Simulation summary

Q: What does ωB97M-V//r2SCAN+rVV10 give for the reaction Mg(C5H5)2(g) → MgC5H5* + C5H5* (dissociative adsorption; MgC5H5 goes to the N atom and C5H5 to the Al atom) at two bonded surface atoms (bare Al and bare N) on unpassivated clean AlN(10-10) surface (1.23 nm² surface cell) (remark: not checked against measurements; crowded by its periodic images)?
A: The adsorption energy of the reactant before it reacts (negative values mean binding) is -3.60 eV.

Q: What does r2SCAN+rVV10 give for polar orthorhombic ZrO2 (space group Pca2_1) with 3.12% of the cations replaced by Ta and 1.56% of the anions replaced by N (zero pressure, single Zr31TaO63N SQS realization, uniform (no nucleation or domain walls) switching via Pbcm with through-plane O displacement past the cations)?
A: The transition-state volume per cation is 33.02 Å^3 and the calculated band gap (at the transition state) is 3.98 eV.

Q: What does r2SCAN+rVV10 give for one Cu atom on free-standing graphene with a divacancy whose 4 rim atoms are replaced by N (where it lands, in a periodic sheet of 70 atoms)?
A: The Φ (atom side) is 4.18 eV.

Task: estimate the rev-vdW-DF2 result for Ru(CH3C(O)CHC(CH2)O)(acac)(CO)2 adsorbed on Ru(10-11) (acac: acetylacetonate) (remark: this method missed its lab check).
Answer: ΔE_form (ref. Ru(s), CH4(g), H2O(g), H2(g)) 9.63 eV

Q: What does ωB97M-V//ωB97X-D3(BJ) give for dissociative electron ionization of gaseous Ru(O2CH) to rearranged O2CH⁺ + Ru + 2e⁻ (remark: not checked against measurements; an atom's spin-orbit lowering may be too small)?
A: The thermochemical threshold at 0 K is 11.47 eV.

Task: estimate the transition-state theory on r2SCAN+rVV10 result for the reaction [CHO2]* + HfCp(NMe2)3 → NMe2* + [CHO2]Hf(C5H5)(NMe2)2* (HfCp(NMe2)3 = (cyclopentadienyl)tris(dimethylamido)hafnium) at a full inhibitor layer of HCOOH (bound by HCOOH → CHO2* + ½ H2; 6.7 per nm²), less one molecule per cell, on pristine Cu(111) (1.48 nm² slab cell, gas phase at 10 Pa) (remark: not checked against measurements; an unconfirmed saddle; with estimated vibrations).
Answer: log10 of the forward prefactor in s⁻¹ at 250 °C, with the adsorbed state as the initial state 13.1 and base-10 logarithm of the unimolecular rate constant from the adsorbed state in s⁻¹ at 250 °C 8.6

Task: estimate the detailed balance with unit sticking on rev-vdW-DF2 result for SiClF3 bound to the silicon-terminated (10-11) face of hexagonal-phase MoSi2 (remark: this method missed its lab check on binding energies).
Answer: log10(k_des/s⁻¹) at 200 °C 13.2, log10(k_des/s⁻¹) at 300 °C 13.6 and log10(k_des/s⁻¹) at 400 °C 13.7

Task: estimate the transition-state theory on HSE06-D3(BJ)//r2SCAN+rVV10 result for bis(ethylbenzene)molybdenum adsorbed on amorphous Al2O3 with 7.2 OH per nm² (2.22 nm² cell, gas at 10 Pa) (remark: not checked against measurements; one patch of a glass that a learned potential made; the slab has a lower form).
Answer: base-10 logarithm of the equilibrium fractional coverage of the intact adsorbate at 250 °C, without reactions -3.0

Q: What does rev-vdW-DF2 with HSE06 band edges give for As on O's site in MgO in Fm-3m (with the pure elements as reservoirs) (remark: not checked against measurements)?
A: The defect formation energy at mid-gap is 11.48 eV and the stable charge state q at midgap E_F is 0.00 e.

Task: estimate the harmonic transition-state theory on RPBE//rev-vdW-DF2 result for the reaction (Cp)* → cyclo[CCHCHCHCH]* + H* on N-terminated ε-TaN(10-11).
Answer: log₁₀ of the forward rate constant k_f (s⁻¹) at 200 °C 5.7, log₁₀ of the forward rate constant k_f (s⁻¹) at 300 °C 7.1, log₁₀ of the forward rate constant k_f (s⁻¹) at 400 °C 8.0 and common logarithm of the rate constant of the back reaction in s⁻¹ per site, at 300 °C and unit coverages -0.6

Q: What does ωB97M-V//ωB97X-D3(BJ) give for the gas-phase dissociation AlMe2(OAc)⁻ → AlMe(OAc)⁻ + CH3 (remark: not checked against measurements; the ion is at best metastable)?
A: The E_diss at 0 K is 2.53 eV.

Q: What does r2SCAN+rVV10 give for atomic N adsorbed on fluorinated rutile SnO2(110), with 4.7 terminal F and 4.7 bridging F per nm² (0.78 adsorbates per nm²) (remark: not checked against measurements; depends on the slab's thickness; at best metastable, as a reacted form is lower in r2SCAN+rVV10)?
A: The electronic adsorption energy ΔE_ads, exothermic negative is -0.11 eV and the E(adsorbate/surface) − E(surface) − ½E(N2) is 4.69 eV.

Q: What does r²SCAN give for polar orthorhombic (Pca2_1) ZrO2, Si on 6.25% of cation sites, uncompensated O vacancies on 1.56% of O sites (zero stress, single Zr30Si2O63 SQS, single domain, axis 1 ∥ long axis, axis 3 ∥ P (fluorite reference)) (remark: not checked against measurements)?
A: The piezoelectric coefficient e33 is -1.49 C/m², the piezoelectric coefficient e31 is -1.59 C/m², the piezoelectric coefficient e32 is -1.33 C/m², the piezoelectric coefficient e15 is -0.24 C/m² and the piezoelectric coefficient e24 is 0.75 C/m².

Q: What does HSE06 give for a-InGaZnO4 with interstitial H (168-atom cell, configuration 8, Fermi energy at the conduction band edge, ½H2 reference) (remark: a learned potential made the glass; the activation energy is too high, to judge by measurements; corrected for the glass's own relaxation)?
A: The E_f + E_m (lowest formation energy, long-range migration barrier), q = +1 is 0.40 eV.

Task: estimate the r²SCAN result for atomically smooth, adsorbate-free ZrSi(001) with the CrB structure (1×1 surface unit cell) (remark: not checked against measurements).
Answer: interband reflection fraction for electrons 0.13

Q: What does transition-state theory on HSE06-D3(BJ)//r2SCAN+rVV10 give for the reaction NH2* + nPrCOOH → C4H7O2* + NH3 (nPrCOOH = butanoic acid) on NH2/NH-terminated amorphous Si3N4 (4.3 NH2/nm², 4.3 NH/nm²) (1.16 nm² slab cell, gas phase at 10 Pa) (remark: r2SCAN+rVV10 missed its lab check on sticking probabilities; its edge-sharing tetrahedra may be unusually reactive; one patch of a glass that a learned potential made; the slab has a lower form)?
A: The Arrhenius parameter E_a for the rate constant from the adsorbed state at 250 °C is 1.05 eV, the base-10 logarithm of the unimolecular rate constant from the adsorbed state in s⁻¹ at 250 °C is 3.0, the lg(k_rev/s⁻¹), T = 250 °C is 5.5 and the log10 of the reaction probability per impingement at T = 250 °C is -4.4.

Q: What does transition-state theory on rev-vdW-DF2//r2SCAN+rVV10 give for phenylphosphonic acid adsorbed on amorphous SiO2 surface bearing 4.1 OH groups per nm² (1.45 nm² slab cell, gas phase at 10 Pa) (remark: not checked against measurements; one patch of a glass that a learned potential made; the slab has a lower form)?
A: The base-10 logarithm of the equilibrium fractional coverage of the intact adsorbate at 250 °C, without reactions is -1.3.

Q: What does RPBE//rev-vdW-DF2 give for CH3N(CH2)NH2* → CH3N(CH)NH2* + H* on Ni(111)?
A: The transition-state energy relative to the adsorbed reactant is 0.71 eV.

Q: What does rev-vdW-DF2 give for Hf(HBr)NBr(ads) → HfNBr(ads) + HBr(ads) on mixed-terminated (Hf/N) HfN(100) (remark: freeing the products takes more than this barrier; a reactant or product has no intact minimum; further bonds break past the saddle)?
A: The hafnium-bromine distance in the activated complex (bond being broken) is 3.31 Å, the magnitude of the imaginary frequency at the transition state in the rigid-slab approximation is 29 cm^-1, the net Bader charge on the adsorbate in the activated complex is -0.86 e and the E_ZPE(TS) − E_ZPE(IS) is 0.06 eV.

Task: estimate the LAK on r2SCAN geometries result for Ga-doped 3C-SiC (F-43m) with 6.25% of the C sites substituted (3.0×10²¹ cm⁻³) (neutral dopants in a periodic supercell, undoped r2SCAN lattice parameters, without SOC) (remark: not checked against measurements; its carriers are neither clearly free nor bound; the valence band edge is ill-defined).
Answer: calculated mean energy of the lowest minority-spin impurity band in the gap (above the valence band edge) 0.84 eV, calculated bottom of the lowest minority-spin impurity band in the gap (above the valence band edge) 0.64 eV, calculated top of the lowest minority-spin impurity band in the gap (above the valence band edge) 1.53 eV, occupation of the lowest in-gap minority-spin impurity band 97 %, share on Ga of the lowest minority-spin impurity band in the gap 33 % and share of the lowest minority-spin intragap impurity band carried by the host atoms adjacent to the Ga dopant 29 %

Q: What does transition-state theory on r2SCAN+rVV10 give for the reaction MoCl5 → MoCl4* + Cl* at a full inhibitor layer of tris(dimethylamino)(methyl)silane (bound by SiMe(NMe2)3 → SiC5H15N2* + C2H6N*; 1.3 per nm²), less one molecule per cell, on pristine W(110) (1.48 nm² slab cell, gas phase at 10 Pa) (remark: not checked against measurements; other bonds change too; with estimated vibrations)?
A: The lg(k_rev/s⁻¹), T = 400 °C is 6.8.

Task: estimate the scalar-relativistic PBE0 result for the isolated neutral Mo–In diatomic system (lowest potential curve found, separated-atom asymptote set to zero) (remark: not checked against measurements).
Answer: V(r = 2.4 Å) -0.208 eV and V(r = 2.6 Å) -0.778 eV

Q: What does HSE06 ΔSCF on r2SCAN geometries give for the (C_N–V_O) defect complex in disilicon dinitride oxide in Cmc2_1 (charge -1, atom: N with 3 Si at 1.70 to 1.75 Å, 2.8 Å from the defect) (remark: such values missed their lab check)?
A: The N 1s XPS chemical shift relative to the defect-free host is -0.96 eV.

Task: estimate the rev-vdW-DF2 result for S_i (intralayer) in free-standing monolayer 1T-PtS2 (remark: the same atoms are lower as another defect; its spin or shape changed in this method; such values missed their lab check).
Answer: transition level ε(+2/+1) measured from the VBM -0.80 eV, transition level ε(+2/+1) measured down from the CBM 2.56 eV, (+2/+1) transition level referenced to vacuum -7.36 eV, transition level ε(+1/0) measured from the VBM 0.29 eV, transition level ε(+1/0) measured down from the CBM 1.47 eV and (+1/0) transition level referenced to vacuum -6.28 eV

Task: estimate the r²SCAN result for the Cr_i defect in tetragonal lead(II) titanate in P4mm (remark: this charge state isn't settled).
Answer: QTAIM charge of the Cr atom with the defect in the 0 charge state 1.19 e

Q: What does PBEsol on r2SCAN+rVV10 geometries give for an M-phase (P21/c) ZrO2 (-101) film with 8 layers of metal ions and vacuum on both sides (3 substitutional (NH)_O per 35 Å² of each surface) (remark: not checked against measurements)?
A: The γ_surf (mean of both faces, relative to the crystal and free NH3 and H2O at 0 K) is 2.58 J m-2, the E_form referenced to monoclinic P21/c bulk and free molecular NH3 and H2O at 0 K is 712.2 meV per cation and the reaction energy relative to the bare film per O replaced by NH, with NH3 consumed and H2O released (negative if favorable) is 0.912 eV.

Task: estimate the HSE06-D3(BJ)//r2SCAN+rVV10 result for the reaction GaCH3(g) → GaCH3* (adsorption of a growth species) on GaN (000-1) surface, 2×2, Ga adatoms, otherwise adsorbate-free (1.05 nm² surface cell) (remark: not checked against measurements; a bond of the slab itself opens; includes a rearrangement of the surface).
Answer: adsorption energy E_ads (negative if bound) -3.64 eV

Task: estimate the r2SCAN + transition-state theory with r2SCAN vibrations result for the Al vacancy on Al-terminated D513 Ni2Al3(10-10) (unreconstructed surface, lowest-energy termination) (remark: this method missed its lab check on pure metals' adatoms).
Answer: log10 of the defect diffusion coefficient in cm²/s at 300 °C perpendicular to [010] -19.2, log10(δD_s / cm³ s⁻¹) at 100 °C across [010], stoichiometric crystal -49.0, log10(δD_s / cm³ s⁻¹) at 300 °C across [010], stoichiometric crystal -34.7 and log10(δD_s / cm³ s⁻¹) at 400 °C across [010], stoichiometric crystal -30.7

Q: What does r2SCAN+rVV10 give for one V atom on free-standing monolayer 1H-WSe2 with one Se vacancy in the upper face (remark: this method missed its lab check)?
A: The E_bind at the most favourable binding site, free-atom reference, positive when bound is 3.91 eV, the E_TS (through-sheet penetration, free atom = 0) is -0.94 eV, the energy at the most stable site relative to bulk V is 1.00 eV, the energy relative to bulk V at the transition state for passing through is 3.97 eV, the most favorable site energy, adatom on the perfect sheet as reference is -2.36 eV and the transition-state energy of through-layer migration, adatom on the pristine layer as reference is 0.61 eV.

Q: What does B2GP-PLYP-D3(BJ)//ωB97X-D3(BJ) give for the gas-phase dissociative electron attachment e⁻ + MoSCl3 → MoCl3 + S⁻ (remark: not checked against measurements)?
A: The thermochemical threshold at 0 K is 2.42 eV.

Q: What does scalar-relativistic PBE0 give for the isolated neutral Kr–Nb diatomic system (lowest potential curve found, separated-atom asymptote set to zero) (remark: not checked against measurements)?
A: The V(r = 2.2 Å) is 1.447 eV, the V(r = 2.4 Å) is 0.491 eV, the V(r = 2.6 Å) is 0.127 eV and the V(r = 2.8 Å) is 0.010 eV.

Task: estimate the r²SCAN result for an As dangling bond (backed by one Al, one Ga and one In) near the interface of Al2O3 on As-terminated In0.5Ga0.5As(001) (1.1 Å into the In0.5Ga0.5As from interface 1, the upper As-terminated (001) face of In0.5Ga0.5As against Al2O3, total charge 0, reaction: among the atoms of As• + HF, a step that breaks F-H and forms As-H) (remark: one path at one site in one model; not checked against measurements).
Answer: initial-state energy relative to the isolated neutral dangling bond and gas-phase HF -0.01 eV, final-state energy relative to the isolated neutral dangling bond and gas-phase HF -0.73 eV and ΔE_rxn (separated reactants → separated products) 0.42 eV